DFT results

## clean TiN(100) surface, reaction Mo(PhEt)2 → C16H19Mo* + H* (by C-H scission, on the surface's metal atoms; Mo(PhEt)2 = bis(ethylbenzene)molybdenum) at a full inhibitor layer of 3-hexyne (bound by hexyne → C6H9* + ½ H2; 2.8 per nm²), less one molecule per cell,, 1.78 nm² cell
optB88-vdW//r²SCAN+rVV10 results
remark: not checked against measurements; an unconfirmed saddle
activation barrier from the adsorbed state: 1.53 eV

## Si(111), with one H on each top Si atom, etch step (*Si)3SiH + HCl(g) → (*Si)2SiHCl + *SiH (HCl breaking the Si-Si back bond), 1.15 nm² cell
RPBE//r²SCAN+rVV10 results
remark: r2SCAN+rVV10 missed its lab check on barriers
activation energy from the adsorbed state: 1.99 eV
saddle-point energy relative to the separated reactants: 2.03 eV
barrier height for the reverse reaction: 1.49 eV
overall barrier (largest rise from any state to a later one): 2.03 eV

## OH-terminated a-SiO2, 4.1 OH/nm², etch step (*O)2SiF(OH) + H2O(g) → (*O)SiF(OH)2 + *OH (H2O breaking the Si-O back bond), at a site where one Si atom starts bonded to F at 1.59, O at 1.59, O at 1.61, O at 1.63 Å, 1.45 nm² cell
RPBE//r²SCAN+rVV10 results
remark: r2SCAN+rVV10 missed its lab check on barriers; one patch of a glass that a learned potential made; one site of one small amorphous model; the reference surface relaxed to a lower form; the surface is metastable, as it has a lower form
activation energy from the adsorbed state: 1.59 eV
saddle-point energy relative to the separated reactants: 1.30 eV
barrier height for the reverse reaction: 0.94 eV

## GaN(0001), with three Cl for every four top Ga atoms, etch step *GaCl2 + HF(g) → *GaCl2-F + H (on 1 N) (HF splitting its H-F bond), 1.05 nm² cell
ωB97M-V//r²SCAN+rVV10 results
remark: not checked against measurements; a barrierless path may exist; a higher saddle may lie on the way; the polar slab has an unscreened field; the saddle covers only a later part of the step
activation energy from the adsorbed state: 1.56 eV
saddle-point energy relative to the separated reactants: 1.14 eV
overall barrier (largest rise from any state to a later one): 1.56 eV

## clean (10-10) surface of AlN, reaction NH3(g) → NH2* + H* (dissociative adsorption; NH2 goes to the Al atom and H to the N atom) at two top atoms that surface each other across a trough (bare Al and bare N), 1.23 nm² cell
HSE06-D3(BJ)//r²SCAN+rVV10 results
remark: r2SCAN+rVV10 missed its lab check on barriers
activation energy from the adsorbed state: 0.16 eV
ΔETS with reactants at infinite separation as reference: -1.80 eV
reverse activation barrier Ea(rev): 0.30 eV

## amorphous Si3N4 film surface with NH2 and NH site densities of 4.3 and 4.3 nm⁻², respectively, reaction imidazole → N2C3H3* + H* (by N-H scission, opening one of the surface's Si-N bonds), 1.16 nm² cell
optB88-vdW//r²SCAN+rVV10 results
remark: r2SCAN+rVV10 missed its lab check on barriers; its edge-sharing tetrahedra may be unusually reactive; one patch of a glass that a learned potential made; the slab has a lower form
activation barrier from the adsorbed state: 1.07 eV
ΔE‡ relative to the separated reactants: 0.07 eV

## 2×1 reconstruction of the clean Si(001) surface, reaction C (second layer) + Si (top layer) → C (top layer) + Si (second layer) (direct exchange between the top two layers; the two bonded atoms swap places directly, with no adatom or vacancy to help), 2.36 nm² cell
RPBE//r²SCAN+rVV10 results
remark: not checked against measurements; a bare dimer is flat rather than buckled in some state; a structure isn't fully relaxed; its electronic state is in doubt
Ea (relative to an intermediate): 1.87 eV
Eb,rev from an intermediate state: 2.24 eV
overall energy barrier (largest rise from any state to a later one): 1.89 eV

## otherwise clean Si(001)-(2×1) with rebonded SB step edges, reaction Cl* + H* → HCl(g) (recombinative desorption) at two neighbouring rebonded atoms at a step's foot (Ge-Cl and Ge-H), 4.73 nm² cell
r²SCAN+rVV10 results
remark: this method missed its lab check on barriers; a structure isn't fully relaxed; no saddle was found; the steps were kept buckled, though a level form with spins is lower in some methods
activation energy: 2.13 eV

## pristine Cu(111) surface, etch step HCl(g) → Cl (on 3 Cu) + H (on 3 Cu) (HCl breaking its H-Cl bond), 0.88 nm² cell
RPBE//r²SCAN+rVV10 results
remark: not checked against measurements
activation energy from the adsorbed state: 0.41 eV
saddle-point energy relative to the separated reactants: 0.53 eV
barrier height for the reverse reaction: 1.14 eV
overall barrier (largest rise from any state to a later one): 0.53 eV

## hydroxylated monoclinic HfO2(-111) surface with terminal and bridging OH densities of 2.3 and 2.3 nm⁻², respectively, reaction O-H* + Si(nPr)Cl3 → O-Si(nPr)Cl2* + HCl (first ligand exchange), 1.31 nm² cell
rev-vdW-DF2//r²SCAN+rVV10 results
remark: r2SCAN+rVV10 missed its lab check on barriers; a lower path may exist
activation energy from the start of the reaction path: 0.42 eV
ΔETS with reactants at infinite separation as reference: 0.15 eV
Eb,rev from an intermediate state: 1.75 eV
overall barrier height, largest energy difference between any state and a later, higher one, counting desorption: 0.75 eV

## Cu2O(100) with 5.6 bridging OH per nm² (a model of copper's native oxide), reaction OH* + EtOH → OEt* + H2O (EtOH = ethanol), 1.43 nm² cell
rev-vdW-DF2//r²SCAN+rVV10 results
remark: r2SCAN+rVV10 missed its lab check on barriers; a lower path may exist
activation barrier from the adsorbed state: 0.74 eV
ΔE‡ relative to the separated reactants: 0.07 eV

## hydroxylated (110) face of rutile SnO2 with 4.7 terminal OH and 4.7 bridging OH per nm², reaction O-GaMe2* + H2O → O-GaMe(OH)* + CH4 (co-reactant's ligand exchange; following O-H* + GaMe3 → O-GaMe2* + CH4; the grafted Ga is bonded to one O and one OH of the surface), 1.29 nm² cell
rev-vdW-DF2//r²SCAN+rVV10 results
remark: r2SCAN+rVV10 missed its lab check on barriers; sensitive to the slab's thickness
activation energy from the adsorbed state: 1.25 eV
ΔETS with reactants at infinite separation as reference: 0.50 eV
Eb,rev from an intermediate state: 2.02 eV